DFT results

| Compound | Symmetry | Case | Theory | Remark | Result |
|---|---|---|---|---|---|
| HgAl₂Te₄ | I4̄, no. 82 | using the HgGa₂Te₄ cell parameters | DFT (PBEsol) | doubtful | calculated bandgap energy 1.0 eV |
| CuSe | P6₃mc, no. 186 | - | revPBE | - | calculated bandgap energy 0.0 eV |
| Nb₂Mo | P3̄m1, no. 164 | - | PET-OMAD-S (machine-learned potential) | - | bulk modulus B 179 GPa |
| AgNiSnO4 | Imma | - | PBE+U | - | formation energy -1.3 eV/atom |